{"formula": "bare TiN(100)", "case": "reaction Ru(tmm)(CO)3 → Ru(tmm)(CO)2* + CO* (Ru(tmm)(CO)3 = tricarbonyl(trimethylenemethane)ruthenium) at a full inhibitor layer of 1,3-dimethylimidazol-2-ylidene (bound by IMe → C5H7N2* + ½ H2; 3.4 per nm²), less one molecule per cell,, 1.78 nm² cell, gas at 10 Pa", "xc": "transition-state theory on optB88-vdW//r2SCAN+rVV10", "remark": "not checked against measurements; a higher saddle may lie on the way; an unconfirmed saddle; its electronic state is in doubt; with estimated vibrations", "Arrhenius activation energy Ea with the adsorbed state as initial state, T = 250 °C [eV]": 1.36, "log10(k/s⁻¹) from the adsorbed state at 250 °C": -1.8, "log10(k_rev/s⁻¹) at 250 °C": 3.0, "log10 of forward reaction events per site per second at 250 °C, disregarding the reverse reaction": -7.7}
{"formula": "bare W(110) surface", "case": "reaction Hf(NMe2)4 → C8H23HfN4* + H* (by C-H scission; Hf(NMe2)4 = tetrakis(dimethylamido)hafnium) at a full inhibitor layer of CF3C2H4SH (bound by CF3C2H4SH → C3H4SF3* + ½ H2; 6.1 per nm²), 1.48 nm² surface unit cell, gas-phase pressure of 10 Pa", "xc": "transition-state theory on rev-vdW-DF2//r2SCAN+rVV10", "remark": "not checked against measurements; from a constrained structure, not a true saddle; with estimated vibrations", "Arrhenius activation energy Ea with the adsorbed state as initial state, T = 250 °C [eV]": 8.15, "log10(k/s⁻¹) from the adsorbed state at 250 °C": -70.0, "log10 of the reaction probability per surface collision at 250 °C": -85.4}
{"formula": "amorphous HfO2 film surface with an areal OH density of 6.7/nm²", "case": "reaction C3H7O* + H2O → iPrOH + OH* at a full inhibitor layer of isopropanol (bound by iPrOH + OH* → C3H7O* + H2O; 5.0 per nm²), 1.19 nm² surface unit cell, gas-phase pressure of 10 Pa", "xc": "transition-state theory on ωB97M-V//r2SCAN+rVV10", "remark": "r2SCAN+rVV10 missed its lab check on layers' densities and losses; an unconfirmed saddle; one patch of a glass that a learned potential made; the top comes before the co-reactant splits; with estimated vibrations", "Arrhenius activation energy Ea with the adsorbed state as initial state, T = 250 °C [eV]": 0.84, "log10(k/s⁻¹) from the adsorbed state at 250 °C": 7.3, "log10 of the reaction probability per surface collision at 250 °C": -2.6}
{"formula": "bare cubic TaN(100), distorted", "case": "reaction HfCl4 → HfCl3* + Cl* at a full inhibitor layer of 3-hexyne (bound by hexyne → C6H9* + ½ H2; 3.2 per nm²), 1.54 nm² cell, gas at 10 Pa", "xc": "transition-state theory on rev-vdW-DF2//r2SCAN+rVV10", "remark": "not checked against measurements; from a constrained structure, not a true saddle; its electronic state is in doubt; the ideal slab's distortion is peculiar to this cell; the inhibitors move aside, over an unknown barrier; with estimated vibrations", "Arrhenius activation energy Ea with the adsorbed state as initial state, T = 250 °C [eV]": 1.71, "log10(k/s⁻¹) from the adsorbed state at 250 °C": -4.9, "log10(k_rev/s⁻¹) at 250 °C": 7.9, "log10 of forward reaction events per site per second at 250 °C, disregarding the reverse reaction": -14.3}
{"formula": "hydroxylated α-cristobalite SiO2(101) (4.9 single silanols/nm²)", "case": "reaction Ru(tmm)(CO)3 → Ru(tmm)(CO)2* + CO (Ru(tmm)(CO)3 = tricarbonyl(trimethylenemethane)ruthenium) at a full inhibitor layer of (dimethylamino)trimethylsilane (bound by SiMe3(NMe2) + H* → SiC3H9* + C2H7N; 2.5 per nm²), 1.63 nm² surface unit cell, gas-phase pressure of 10 Pa", "xc": "transition-state theory on optB88-vdW//r2SCAN+rVV10", "remark": "not checked against measurements; with estimated vibrations", "Arrhenius activation energy Ea with the adsorbed state as initial state, T = 250 °C [eV]": 2.52, "log10(k/s⁻¹) from the adsorbed state at 250 °C": -10.6, "log10(k_rev/s⁻¹) at 250 °C": 9.3, "log10 of the reaction probability per surface collision at 250 °C": -23.2}
{"formula": "bare Cu(111) surface", "case": "reaction Ru(EtCp)(NC4H4) → C11H12NRu* + H* (by C-H scission; Ru(EtCp)(NC4H4) = (ethylcyclopentadienyl)(pyrrolyl)ruthenium) at a full inhibitor layer of butanethiol (bound by BuSH → C4H9S* + ½ H2; 6.1 per nm²), 1.48 nm² surface unit cell, gas-phase pressure of 10 Pa", "xc": "transition-state theory on r2SCAN+rVV10", "remark": "not checked against measurements; a surface atom is drawn up, over an unknown barrier; from a constrained structure, not a true saddle; with estimated vibrations", "Arrhenius activation energy Ea with the adsorbed state as initial state, T = 250 °C [eV]": 4.61, "log10 of the pre-exponential factor for the reaction from the adsorbed state in s⁻¹ at 250 °C": 13.6, "log10(k/s⁻¹) from the adsorbed state at 250 °C": -30.8, "log10 of the reaction probability per surface collision at 250 °C": -46.1}
{"formula": "amorphous MoO3 with a surface OH density of 4.1 per nm², a proxy for native molybdenum oxide, with the product of O-H* + MoO2Br2 → O-MoO2Br* + HBr in place", "case": "reaction MoO2Br* + H2 → MoHO2* + HBr, 1.46 nm² surface unit cell, gas-phase pressure of 10 Pa", "xc": "transition-state theory on HSE06-D3(BJ)//r2SCAN+rVV10", "remark": "not checked against measurements; one patch of a glass that a learned potential made; the precursor's own reaction is doubtful", "Arrhenius activation energy Ea with the adsorbed state as initial state, T = 250 °C [eV]": 1.22, "log10(k/s⁻¹) from the adsorbed state at 250 °C": -2.3, "log10(k_rev/s⁻¹) at 250 °C": 9.8, "EA (Arrhenius) for volatile product desorption at 250 °C [eV]": 0.27, "log10 of the desorption rate constant of the gaseous product in s⁻¹ at 250 °C": 12.2, "log10 of the reaction probability per surface collision at 250 °C": -14.3}
{"formula": "bare Pt(111) surface", "case": "reaction MoCl5 → MoCl4* + Cl* at a full inhibitor layer of pyridine (bound by pyridine → C5H4N* + ½ H2; 4.2 per nm²), 1.67 nm² surface unit cell, gas-phase pressure of 10 Pa", "xc": "transition-state theory on optB88-vdW//r2SCAN+rVV10", "remark": "not checked against measurements; each molecule is taken to wait as the bound ion; the adsorbed precursor is ionized, so this holds only at about one per cell; with estimated vibrations", "Arrhenius activation energy Ea with the adsorbed state as initial state, T = 400 °C [eV]": 1.24, "log10(k/s⁻¹) from the adsorbed state at 400 °C": 2.6, "log10 of forward reaction events per site per second at 400 °C, disregarding the reverse reaction": 2.6}
{"formula": "Cu2O(100) with 5.6 bridging OH per nm² (a model of copper's native oxide), carrying the product of O-H* + RuCpEt(CO)2 → O-RuEt(CO)2* + CpH", "case": "reaction RuEt(CO)2* + H2 → RuH(CO)2* + C2H6, 1.43 nm² surface unit cell, gas-phase pressure of 10 Pa", "xc": "transition-state theory on optB88-vdW//r2SCAN+rVV10", "remark": "not checked against measurements; a higher saddle may lie on the way; the path was followed in a higher electronic state; the precursor's own reaction is doubtful", "Arrhenius activation energy Ea with the adsorbed state as initial state, T = 250 °C [eV]": 1.18, "log10(k/s⁻¹) from the adsorbed state at 250 °C": -1.1, "log10 of the reaction probability per surface collision at 250 °C": -13.9}
{"formula": "wurtzite-type CoO(0001) surface with a bridging OH coverage of 5.7 nm⁻² (model of the native oxide of Co)", "case": "reaction C2H5O* + H2O → EtOH + OH* at a full inhibitor layer of ethanol (bound by EtOH + OH* → C2H5O* + H2O; 5.7 per nm²), 1.40 nm² surface unit cell, gas-phase pressure of 10 Pa", "xc": "transition-state theory on HSE06-D3(BJ)//r2SCAN+rVV10", "remark": "r2SCAN+rVV10 missed its lab check on layers' densities and losses; includes a rearrangement of the surface; the reference surface relaxed to a lower form", "Arrhenius activation energy Ea with the adsorbed state as initial state, T = 250 °C [eV]": 0.60, "log10(k/s⁻¹) from the adsorbed state at 250 °C": 7.7}
{"formula": "amorphous Al2O3 with 7.2 OH per nm²", "case": "reaction C4H7O2* + H2 → nPrCOOH + H* at a full inhibitor layer of butanoic acid (bound by nPrCOOH + OH* → C4H7O2* + H2O; 4.5 per nm²), 1.11 nm² cell, gas at 10 Pa", "xc": "transition-state theory on rev-vdW-DF2//r2SCAN+rVV10", "remark": "r2SCAN+rVV10 missed its lab check on layers' densities and losses; a higher saddle may lie on the way; one patch of a glass that a learned potential made; the reference surface relaxed to a lower form; the slab has a lower form", "Arrhenius activation energy Ea with the adsorbed state as initial state, T = 250 °C [eV]": 1.91, "log10(k/s⁻¹) from the adsorbed state at 250 °C": -6.9, "log10(k_rev/s⁻¹) at 250 °C": 7.3, "log10 of the reaction probability per surface collision at 250 °C": -20.7}
{"formula": "Si(100)-(2×1), with one H on each dimer atom, carrying the product of Si-H* + Mo(NMe2)4 → Si-Mo(NMe2)3* + HNMe2", "case": "reaction Mo(NMe2)3* + H2 → MoH(NMe2)2* + HNMe2, 1.18 nm² surface unit cell, gas-phase pressure of 10 Pa", "xc": "transition-state theory on optB88-vdW//r2SCAN+rVV10", "remark": "not checked against measurements; a lower path may exist; the precursor's own reaction is doubtful", "Arrhenius activation energy Ea with the adsorbed state as initial state, T = 250 °C [eV]": 1.11, "log10(k/s⁻¹) from the adsorbed state at 250 °C": 3.1, "log10(k_rev/s⁻¹) at 250 °C": 8.8, "log10 of the reaction probability per surface collision at 250 °C": -11.7}
{"formula": "bare Ru(0001) surface", "case": "reaction C7H18NSi* + H2 → SiMe3(NEt2) + H* at a full inhibitor layer of (diethylamino)trimethylsilane (bound by SiMe3(NEt2) → SiC7H18N* + ½ H2; 1.9 per nm²), 1.57 nm² surface unit cell, gas-phase pressure of 10 Pa", "xc": "transition-state theory on r2SCAN+rVV10", "remark": "this method missed its lab check on layers' densities and losses; includes a rearrangement of the surface; the adsorbed molecule has a nearly broken bond; the saddle covers only part of the step", "Arrhenius activation energy Ea with the adsorbed state as initial state, T = 250 °C [eV]": 0.03, "log10 of the pre-exponential factor for the reaction from the adsorbed state in s⁻¹ at 250 °C": 13.1, "log10(k/s⁻¹) from the adsorbed state at 250 °C": 12.8}
{"formula": "bare TiSi2(001) in the C54 phase", "case": "reaction C2H5O* + H2 → EtOH + H* at a full inhibitor layer of ethanol (bound by EtOH → C2H5O* + H*; 5.1 per nm²), 1.57 nm² surface unit cell, gas-phase pressure of 10 Pa", "xc": "transition-state theory on rev-vdW-DF2//r2SCAN+rVV10", "remark": "r2SCAN+rVV10 missed its lab check on layers' densities and losses; the reference surface relaxed to a lower form; the slab has a lower form; the surface rearranged as it relaxed", "Arrhenius activation energy Ea with the adsorbed state as initial state, T = 250 °C [eV]": 0.80, "log10(k/s⁻¹) from the adsorbed state at 250 °C": 0.8, "log10 of the reaction probability per surface collision at 250 °C": -12.7}
{"formula": "bare Co(0001) surface", "case": "reaction Hf(OiPr)4 → C12H27HfO4* + H* (by C-H scission; Hf(OiPr)4 = tetraisopropoxohafnium), 1.47 nm² surface unit cell, gas-phase pressure of 10 Pa", "xc": "transition-state theory on optB88-vdW//r2SCAN+rVV10", "remark": "r2SCAN+rVV10 missed its lab check on sticking probabilities; with estimated vibrations", "Arrhenius activation energy Ea with the adsorbed state as initial state, T = 250 °C [eV]": 0.77, "log10(k/s⁻¹) from the adsorbed state at 250 °C": 5.9, "log10(k_rev/s⁻¹) at 250 °C": 8.1, "log10 of the reaction probability per surface collision at 250 °C": 0.0}
{"formula": "amorphous Si3N4 with 4.3 NH2 and 4.3 NH per nm²", "case": "reaction C2H2N3* + H2O → triazole + OH* at a full inhibitor layer of 1,2,4-triazole (bound by triazole + NH2* → C2H2N3* + NH3; 3.4 per nm²), 1.16 nm² cell, gas at 10 Pa", "xc": "transition-state theory on optB88-vdW//r2SCAN+rVV10", "remark": "r2SCAN+rVV10 missed its lab check on layers' densities and losses; a higher saddle may lie on the way; a lower path may exist; its edge-sharing tetrahedra may be unusually reactive; one patch of a glass that a learned potential made; the slab has a lower form", "Arrhenius activation energy Ea with the adsorbed state as initial state, T = 250 °C [eV]": 2.21, "log10(k/s⁻¹) from the adsorbed state at 250 °C": -9.3, "log10(k_rev/s⁻¹) at 250 °C": -15.3, "log10 of the reaction probability per surface collision at 250 °C": -19.6}
{"formula": "4H-SiC(0001), with one OH on each top Si atom", "case": "reaction Ru(dmbd)(CO)3 → Ru(dmbd)(CO)2* + CO (Ru(dmbd)(CO)3 = tricarbonyl(2,3-dimethylbutadiene)ruthenium), 0.98 nm² cell, gas at 10 Pa", "xc": "transition-state theory on HSE06-D3(BJ)//r2SCAN+rVV10", "remark": "r2SCAN+rVV10 missed its lab check on sticking probabilities; from a constrained structure, not a true saddle; on the hexagonally stacked one of this polytype's two terraces; with estimated vibrations", "Arrhenius activation energy Ea with the adsorbed state as initial state, T = 250 °C [eV]": 2.11, "log10(k/s⁻¹) from the adsorbed state at 250 °C": -9.3, "log10 of the reaction probability per surface collision at 250 °C": -22.4}
{"formula": "hydroxylated ZrO2(-111) in the monoclinic phase, with 4.5 bridging OH/nm²", "case": "reaction O-H* + Zr(NMe2)4 → O-Zr(NMe2)3* + HNMe2 (Zr(NMe2)4 = tetrakis(dimethylamido)zirconium) at a full inhibitor layer of butanethiol (bound by BuSH + OH* → C4H9S* + H2O; 3.0 per nm²), less one molecule per cell,, 1.33 nm² surface unit cell, gas-phase pressure of 10 Pa", "xc": "transition-state theory on optB88-vdW//r2SCAN+rVV10", "remark": "not checked against measurements; an unconfirmed saddle; other bonds change too; with estimated vibrations", "Arrhenius activation energy Ea with the adsorbed state as initial state, T = 250 °C [eV]": 0.34, "log10(k/s⁻¹) from the adsorbed state at 250 °C": 9.8, "log10(k_rev/s⁻¹) at 250 °C": 11.0, "log10 of the reaction probability per surface collision at 250 °C": -1.1}
{"formula": "hydroxylated hexagonal La2O3(0001) (10.0 OH/nm²)", "case": "reaction [C4H9S]* + Hf(NMe2)4 → NMe2* + [C4H9S]Hf(NMe2)3 (Hf(NMe2)4 = tetrakis(dimethylamido)hafnium) at a full inhibitor layer of butanethiol (bound by BuSH + OH* → C4H9S* + H2O; 5.8 per nm²), 1.20 nm² surface unit cell, gas-phase pressure of 10 Pa", "xc": "transition-state theory on HSE06-D3(BJ)//r2SCAN+rVV10", "remark": "not checked against measurements; from a constrained structure, not a true saddle; the slab has a lower form; the surface has many forms, and lower ones may exist; with estimated vibrations", "Arrhenius activation energy Ea with the adsorbed state as initial state, T = 250 °C [eV]": 9.45, "log10(k/s⁻¹) from the adsorbed state at 250 °C": -83.9, "log10 of the reaction probability per surface collision at 250 °C": -98.2}
{"formula": "bare Mo(110) surface", "case": "reaction ZnEt2 → ZnEt* + Et* (ZnEt2 = diethylzinc) at a full inhibitor layer of butanethiol (bound by BuSH → C4H9S* + ½ H2; 5.9 per nm²), 1.54 nm² surface unit cell, gas-phase pressure of 10 Pa", "xc": "transition-state theory on optB88-vdW//r2SCAN+rVV10", "remark": "not checked against measurements; from a constrained structure, not a true saddle; the inhibitors move aside, over an unknown barrier; the top may be a constrained point on the way into the layer; with estimated vibrations", "Arrhenius activation energy Ea with the adsorbed state as initial state, T = 250 °C [eV]": 2.14, "log10(k/s⁻¹) from the adsorbed state at 250 °C": -8.3, "log10(k_rev/s⁻¹) at 250 °C": 3.8, "log10 of forward reaction events per site per second at 250 °C, disregarding the reverse reaction": -17.0}